crystal  space group  theory  longitudinal speed of sound in a polycrystal [km/s]  transverse speed of sound in a polycrystal [km/s]  elastic Debye temperature [K]
cubic IrMoNb₂  Fm3̄m  PET-OMat-S (machine-learned potential)  5.308  2.579  338.1